Simulation summary

formula  symmetry  theory  remark  result
BaZn2Si2O7  Cmcm  r2SCAN with HSE06 band edges  only lower bounds  p-type doping limit above the VBM 1.35 eV; n-type doping limit (E_CBM − EF) 0.39 eV
K3N11P6  P4_132, no. 213  r2SCAN with HSE06 band edges  -  p-type doping limit above the VBM 1.35 eV; n-type doping limit (E_CBM − EF) 1.64 eV
LaO9Ta3  C2/m, no. 12  r2SCAN with HSE06 band edges  -  p-type doping limit above the VBM 2.42 eV
Cu4S16Zr7  R3m, no. 160  r2SCAN with HSE06 band edges  only lower bounds  p-type doping limit above the VBM 1.03 eV; n-type doping limit (E_CBM − EF) -0.34 eV
B2S6Sr3  C2/c, no. 15  r2SCAN with HSE06 band edges  only lower bounds  p-type doping limit above the VBM -0.24 eV; n-type doping limit (E_CBM − EF) 1.12 eV
Tm3B5O12  Pmna  r2SCAN with HSE06 band edges  -  p-type doping limit above the VBM 1.16 eV; n-type doping limit (E_CBM − EF) 2.05 eV
Be2O10P3Rb  C2/c, no. 15  r2SCAN with HSE06 band edges  only lower bounds  p-type doping limit above the VBM 0.50 eV
SrB2O4  Pbcn  r2SCAN with HSE06 band edges  only lower bounds  p-type doping limit above the VBM 0.78 eV; n-type doping limit (E_CBM − EF) 1.14 eV